B2NP (space group Pmn21) by GFN1-xTB (tight binding) → bulk modulus 230 GPa